PBE0-D3(BJ)//ωB97X-D3(BJ) run on gas-phase dissociation YEtCl2 → YCl2 + C2H5 (remark: not checked against measurements) finished: bond dissociation energy at 0 K = 2.71 eV
B2GP-PLYP-D3(BJ)//ωB97X-D3(BJ) run on gas-phase dissociation n-C3F7OCF=CF2 → CF3CF2CFOCFCF2 + F, parent molecule: perfluoro(propyl vinyl ether) (remark: not checked against measurements) finished: bond dissociation energy at 0 K = 5.04 eV
ωB97M-V//ωB97X-D3(BJ) run on the gas-phase dissociation Ti(OtBu) → Ti + OtBu (remark: not checked against measurements; a ground state's spin is unsure) finished: bond dissociation energy at 0 K = 3.98 eV
CCSD(T)//ωB97X-D3(BJ) run on unimolecular decomposition of InCl(OH)₂(g) to In(OH)₂(g) and Cl(g) (remark: not checked against measurements) finished: bond dissociation energy at 0 K = 3.79 eV
r2SCAN-D4//ωB97X-D3(BJ) run on the gas-phase dissociation ReO2H → ReO2 + H (remark: not checked against measurements; a ground state's spin is unsure) finished: bond dissociation energy at 0 K = 3.29 eV
r2SCAN-D4//ωB97X-D3(BJ) run on fragmentation of CrF into chromium and fluorine atoms in the vapor phase (remark: not checked against measurements) finished: bond dissociation energy at 0 K = 4.97 eV
r2SCAN-D4//ωB97X-D3(BJ) run on dissociation of gaseous HfO(OH)₂ into HfO(OH) and OH (remark: not checked against measurements) finished: bond dissociation energy at 0 K = 5.03 eV
ωB97M-V//ωB97X-D3(BJ) run on the gas-phase dissociation Ti(OMe)4(OH2) → Ti(OMe)4 + H2O (remark: not checked against measurements) finished: bond dissociation energy at 0 K = 0.34 eV
B2GP-PLYP-D3(BJ)//ωB97X-D3(BJ) run on the gas-phase dissociation Ta(NtBu)F → Ta(NtBu) + F (remark: not checked against measurements) finished: bond dissociation energy at 0 K = 6.07 eV
B2GP-PLYP-D3(BJ)//ωB97X-D3(BJ) run on gas-phase dissociation Co(C2Me2)(CO)(NO) → Co(C2Me2)(CO) + NO, C2Me2: 2-butyne (remark: not checked against measurements; spin-contaminated; an electronic state is unsure) finished: bond dissociation energy at 0 K = 2.35 eV
r2SCAN-D4//ωB97X-D3(BJ) run on gas-phase dissociation 1-C6H12 → CH2CHCH2CH2CH2 + CH3, parent molecule: 1-hexene (remark: not checked against measurements) finished: bond dissociation energy at 0 K = 3.39 eV
r2SCAN-D4//ωB97X-D3(BJ) run on the gas-phase dissociation CH2I → CH2 + I (remark: not checked against measurements) finished: bond dissociation energy at 0 K = 2.77 eV
PBE0-D3(BJ)//ωB97X-D3(BJ) run on unimolecular decomposition of MoCl₄Br(g) to MoCl₃Br(g) and Cl(g) (remark: not checked against measurements) finished: bond dissociation energy at 0 K = 1.86 eV
ωB97M-V//ωB97X-D3(BJ) run on unimolecular decomposition of SF₂Br(g) to SF₂(g) and Br(g) (remark: not checked against measurements) finished: bond dissociation energy at 0 K = 0.44 eV
B2GP-PLYP-D3(BJ)//ωB97X-D3(BJ) run on unimolecular decomposition of OsO₄(g) to OsO₃(g) and O(g) (remark: not checked against measurements) finished: bond dissociation energy at 0 K = 4.81 eV
PBE0-D3(BJ)//ωB97X-D3(BJ) run on gas-phase dissociation Ni(MeCp)F → NiF + MeCp (remark: not checked against measurements) finished: bond dissociation energy at 0 K = 3.63 eV
PBE0-D3(BJ)//ωB97X-D3(BJ) run on the gas-phase dissociation TeCl(NH2) → TeCl + NH2 (remark: not checked against measurements) finished: bond dissociation energy at 0 K = 2.32 eV
r2SCAN-D4//ωB97X-D3(BJ) run on gas-phase dissociation SnMe(NMe2)2 → Sn(NMe2)2 + CH3 (remark: not checked against measurements) finished: bond dissociation energy at 0 K = 0.92 eV
B2GP-PLYP-D3(BJ)//ωB97X-D3(BJ) run on gas-phase dissociation Ru(allyl)Br(CO)2 → RuBr(CO)2 + allyl (remark: not checked against measurements) finished: bond dissociation energy at 0 K = 2.55 eV
r2SCAN-D4//ωB97X-D3(BJ) run on the gas-phase dissociation GeFI → GeF + I (remark: not checked against measurements) finished: bond dissociation energy at 0 K = 2.97 eV
PBE0-D3(BJ)//ωB97X-D3(BJ) run on gas-phase dissociation LaCl2(NMe2) → LaCl(NMe2) + Cl (remark: not checked against measurements) finished: bond dissociation energy at 0 K = 5.30 eV
CCSD(T)//ωB97X-D3(BJ) run on unimolecular decomposition of POCl(g) to PO(g) and Cl(g) (remark: not checked against measurements) finished: bond dissociation energy at 0 K = 3.69 eV
CCSD(T)//ωB97X-D3(BJ) run on gas-phase dissociation Si(vinyl)F → SiF + C2H3 (remark: not checked against measurements) finished: bond dissociation energy at 0 K = 3.66 eV
ωB97M-V//ωB97X-D3(BJ) run on dissociation of gaseous AlH₂(OH₂) into AlH₂ and H₂O (remark: not checked against measurements) finished: bond dissociation energy at 0 K = 0.59 eV